When tetragonal CoNi4 (I4/m) ([110]–[001] shear strain: +4.5%) is calculated with GGA-PBEsol, the average nearest-neighbour interatomic distance is 2.393 Å, the minimum first-shell distance around Co is 2.395 Å and the maximum first-shell Co–neighbour separation r_max is 2.494 Å.